Simulation summary

| Formula | Method | E_rel (start = 0) [eV] |
|---|---|---|
| Si: silicon with 2 Pt and 2 H added, in charge state −2, structure e179a9 | PBEsol | -0.35 |
| HfO2: monoclinic HfO2 with 1 F and 2 H added, in charge state +1, structure 52a7c7 | PBEsol | 0.11 |
| GaN: GaN with 2 Mg added, and 2 Ga and 1 N removed, in charge state −1, structure 351e4f | PBEsol | -0.59 |
| SiO2: α-quartz with 3 Ge and 1 O added, and 3 Si removed, in charge state −2, structure 90302f | PBEsol | -0.62 |